At the r2SCAN molecular dynamics level, a recoiling C atom in SiC [F-43m] (bonded to 4 Si, 184-atom cell at 0 K, kicked along [0.17 -1 0.01], 48° from pointing at a bonded neighbour, on a line that passes 0.7 Å from the C atom 4.3 Å ahead) shows a maximum kinetic energy of any atom other than the PKA at a recoil energy of 11.9 eV of 1.9 eV, a maximum kinetic energy of any atom other than the PKA at a recoil energy of 14.3 eV of 2.0 eV, a maximum kinetic energy of any atom other than the PKA at a recoil energy of 17.2 eV of 2.1 eV, a maximum kinetic energy of any atom other than the PKA at a recoil energy of 18.8 eV of 2.1 eV and a maximum kinetic energy of any atom other than the PKA at a recoil energy of 20.6 eV of 1.4 eV.